Simulation summary

Task: estimate the RS-DDH result for C28H16N2 (C2/c, #15) (at 6 GPa).
Answer: computed VBM–CBM gap 2.38 eV

Task: estimate the r²SCAN result for HfSe2 (P4_2/nmc, #137).
Answer: V/N 23.8 Å³ per atom

Task: estimate the r²SCAN result for Pd2NiSn4 (R-3m, #166).
Answer: average DOS within approximately ±0.2 eV of the Fermi level 0.351 states/eV per atom

In the lab, PbS (Fm-3m) shows a formation enthalpy of -100.4 kJ/mol (298 K).
Task: estimate the DFT-LDA result for PbS (I4/mmm).
Answer: ΔEf -0.73 eV/atom

Task: estimate the MS-PBEl result for Hf2TiSe3Te3 (P3m1, #156).
Answer: average DOS within approximately ±0.2 eV of the Fermi level 0.253 states/eV per atom

Task: estimate the r²SCAN result for Mg2LaZnAs3 (P6_3/mmc, #194).
Answer: V/N 24.6 Å³ per atom

Task: estimate the GGA-PBEsol result for PtNi4Al5 (P4/m, #83).
Answer: ΔEf -0.71 eV/atom

Task: estimate the GGA-PBEsol result for V2NiRh (Cmcm, #63) (+2% uniaxial strain along [100]).
Answer: V/N 12.5 Å³ per atom

Task: estimate the DFT-LDA result for Ba2Se3 (P-1, #2).
Answer: computed minimum vertical band gap 1.336 eV

Q: What does GGA-PBEsol give for Ca2Co2Cu (Immm, #71)?
A: The V/N is 17.7 Å³ per atom.

Task: estimate the r²SCAN result for GaAl2BN4 (Imm2).
Answer: cell length a 2.960 Å, b-axis length 10.37 Å, c 5.208 Å, density 3.956 g/cm3 and mean nearest-neighbour distance 1.687 Å

Task: estimate the SCAN result for Co4P4Se3S (R3).
Answer: ΔEf -0.50 eV/atom

Task: estimate the GGA-PBEsol result for SrPd2SnP (I4mm, #107).
Answer: ΔEf -0.79 eV/atom

Q: What does GGA-PBEsol give for Li3Tl (Fm-3m, #225)?
A: The stiffness matrix element C44 is 27.96 GPa and the Poisson's ratio from the Hill-averaged bulk and shear moduli is 0.257.

Task: estimate the GGA-PBEsol result for ZrPd5Ag2 (I4/mmm).
Answer: V/N 15.6 Å³ per atom

Q: What does vdW-DF2 give for InAlCl6 (C2, #5)?
A: The Voigt–Reuss–Hill shear modulus is 9.21 GPa, the aggregate Young's modulus Y (VRH) is 23.92 GPa and the Poisson's ratio from the Hill-averaged bulk and shear moduli is 0.299.